Computed values

Cu at the [$\bar{1}$11] Σ13 (431) symmetric tilt grain boundary in bcc Mo, A = 1.01 nm² per solute
functional: PBEsol
remark: only its sign in r2SCAN was checked against measurements
Δ(2γ_int) per solute atom in the Rice-Wang model, solute at its most stable site on either fracture surface (negative = embrittling): -0.58 eV